Computed values

## LiCu3O2 (Ibam)
PBE results
ΔE_f: -0.80 eV per atom

## NiCaSi2 (Cmcm, orthorhombic)
r2SCAN results
average volume per atom: 16.7 A^3/atom

## FeZr6Sb2 (P-62m, hexagonal), no spin
r2SCAN results
bulk modulus K: 120 GPa

## GaCuLuO4 (R3m, rhombohedral)
r2SCAN results
average volume per atom: 11.8 A^3/atom